Computed values

Y2Sc2AlN5 [R3m], +2% uniaxial strain along [1-100]
functional: PET-OMAD-S+D3(BJ) (machine-learned potential)
energy relative to the unstrained structure: 4.274 meV atom⁻¹
σ (uniaxial, tension positive): 5.849 GPa

GaNaO2 [I-42d], (100) in-plane biaxial strain of -3%
functional: r2SCAN
energy relative to the unstrained structure: 10.43 meV atom⁻¹
mean biaxial stress (tension positive): -4.511 GPa

GeMgN2 [P3m1], -2% uniaxial deformation along [0001]
functional: AM05
energy relative to the unstrained structure: 3.926 meV atom⁻¹
σ (uniaxial, tension positive): -5.036 GPa

CdGa4P4Se [R3m], +1% strain along the [0001] axis, no transverse cell relaxation
functional: r2SCAN
energy relative to the unstrained structure: 1.128 meV atom⁻¹
σ (uniaxial, tension positive): 1.662 GPa

kesterite-type Cu2GeTe4Zn, (001) in-plane biaxial strain of -1%
functional: r2SCAN
energy relative to the unstrained structure: 1.285 meV atom⁻¹
mean biaxial stress (tension positive): -0.764 GPa

FNa3Te [Pm-3m], under biaxial strain of -2.4% in the (001) plane, other dimensions fixed
functional: mBEEF
energy relative to the unstrained structure: 6.325 meV atom⁻¹
mean biaxial stress (tension positive): -1.958 GPa

Al4As3Sb [Pmm2], (001) in-plane biaxial strain of -0.5%
functional: PET-OMAD-S (machine-learned potential)
energy relative to the unstrained structure: 0.340 meV atom⁻¹
mean biaxial stress (tension positive): -0.451 GPa

GeSi2Sn [Cm], -1.5% uniaxial deformation along [010]
functional: PET-OMAD-S (machine-learned potential)
energy relative to the unstrained structure: 1.562 meV atom⁻¹
σ (uniaxial, tension positive): -1.340 GPa

Al2B3N5 [R3m], under biaxial strain of -2.25% in the (0001) plane, other dimensions fixed
functional: r²SCAN+D3(BJ)
energy relative to the unstrained structure: 17.98 meV atom⁻¹
mean biaxial stress (tension positive): -17.68 GPa

rock-salt TiN [Fm-3m], +1.2% shear strain between [001] and [110]
functional: MEAM (force field)
energy relative to the unstrained structure: 0.712 meV atom⁻¹
σ_shear: 1.981 GPa

AlBNP [P3m1], (0001) in-plane biaxial strain of +0.75%
functional: PET-OMAD-S (machine-learned potential)
energy relative to the unstrained structure: 1.574 meV atom⁻¹
mean biaxial stress (tension positive): 2.901 GPa

AlLuO6Y2 [R-3], (10-10) in-plane biaxial strain of +2%
functional: SevenNet-l3i5+D3(BJ) (machine-learned potential)
energy relative to the unstrained structure: 7.836 meV atom⁻¹
mean biaxial stress (tension positive): 5.116 GPa

AlAs3Ga3P [Pmm2], under biaxial strain of +1.5% in the (001) plane, other dimensions fixed
functional: PBEsol
energy relative to the unstrained structure: 5.035 meV atom⁻¹
mean biaxial stress (tension positive): 2.360 GPa

rutile GeO2 [P42/mnm], +1% uniaxial strain along [001]
functional: PET-OMat-S (machine-learned potential)
energy relative to the unstrained structure: 1.160 meV atom⁻¹
σ (uniaxial, tension positive): 3.723 GPa

gamma-Ge3N4, -1.5% uniaxial deformation along [111]
functional: PET-OMat-S (machine-learned potential)
energy relative to the unstrained structure: 3.442 meV atom⁻¹
σ (uniaxial, tension positive): -7.218 GPa

Al3NP2 [P-4m2], +3% uniaxial deformation along [001]
functional: PET-MAD-S 1.6 (machine-learned potential)
energy relative to the unstrained structure: 5.030 meV atom⁻¹
σ (uniaxial, tension positive): 3.394 GPa

GaN, +1.2% uniaxial deformation along [1-100]
functional: PET-MAD-S 1.6 (machine-learned potential)
energy relative to the unstrained structure: 1.451 meV atom⁻¹
σ (uniaxial, tension positive): 3.459 GPa

MgSSeZn [P1], (001) in-plane biaxial strain of -2.4%
functional: r2SCAN
energy relative to the unstrained structure: 7.847 meV atom⁻¹
mean biaxial stress (tension positive): -2.341 GPa

BeS [P42/mnm], +0.5% uniaxial deformation along [001]
functional: LDA
energy relative to the unstrained structure: 0.187 meV atom⁻¹
σ (uniaxial, tension positive): 0.850 GPa

CsH2I [Pmmn], under biaxial strain of +2.4% in the (001) plane, other dimensions fixed
functional: WC
energy relative to the unstrained structure: 1.869 meV atom⁻¹
mean biaxial stress (tension positive): 0.394 GPa

Ba2BiO6Os [R-3], +1.5% strain along the [1-100] axis, no transverse cell relaxation
functional: MACE-MPA-0 (machine-learned potential)
remark: not the ground state
energy relative to the unstrained structure: 2.000 meV atom⁻¹
σ (uniaxial, tension positive): 2.702 GPa

β-cristobalite SiO2 [I-42d], +1.2% shear strain between [110] and [001]
functional: r2SCAN
energy relative to the unstrained structure: 0.421 meV atom⁻¹
σ_shear: 0.278 GPa

Cd2S2Se3Zn3 [Imm2], -1.5% uniaxial deformation along [010]
functional: LDA
energy relative to the unstrained structure: 1.156 meV atom⁻¹
σ (uniaxial, tension positive): -1.094 GPa

alpha-Cl2Mg [R-3m], +3.6% shear deformation between [1-100] and [11-20]
functional: PBEsol+D3
energy relative to the unstrained structure: 2.350 meV atom⁻¹
σ_shear: 0.984 GPa